First-principles data

With r2SCAN ΔSCF on r2SCAN+rVV10 geometries, we obtain for a surface Si atom (bonded to 4 O, and to C of the adsorbate; 1.4 Å below the adsorbate-free surface's top heavy atom) beside intact adsorbed (benzene)(1,3-cyclohexadiene)ruthenium on SiO2 (amorphous, dried, strained and exposed Si, free OH: 1.4/nm²) (surface concentration Γ = 0.69 nm⁻²) (remark: its lab check passed, but had no case like this; one small patch, and a learned potential made the glass; the surface is metastable, as it has a lower form) an E_B(Si 2p3/2) (adsorbate-free surface E_vac = 0, calibrated to one experimental line) of 108.26 eV, a ΔBE(Si 2p3/2) vs. the substrate peak of -0.55 eV, an initial-state Si 2p3/2 chemical shift referenced to the substrate signal of 0.06 eV and a final-state component of the Si 2p3/2 CLS (referenced to the substrate line) of -0.61 eV.
Calculations on a nearest-neighbor P_Ge–O_i pair in zincblende SiGe (an ordered alloy, charge +1, Cs symmetry, local vibrational mode: the 2nd highest of 7) with DFT (r2SCAN) yield a squared amplitude of the normalized mass-weighted eigenvector on a Si atom 1.60 Å from the defect O of 0.41, a fractional contribution of the defect's oxygen atom to the kinetic energy of the mode of 0.34, a squared amplitude of the normalized mass-weighted eigenvector on a Ge atom 1.80 Å from the defect O of 0.16, a fractional contribution of the defect's phosphorus atom to the kinetic energy of the mode of 0.04 and a vibration angle of the defect's O atom from a ⟨110⟩ direction of 17 degrees.